Calculated properties

HSE predicts that ZnCd2Mg3Te6 (P-4m2) (uniaxial [001] strain of +1%) has a calculated band gap of 2.32 eV. r2SCAN0 predicts that Mg4Zn3CdSe8 (C2) (+4.5% uniaxial strain along [001], other dimensions held) has a calculated band gap of 3.56 eV.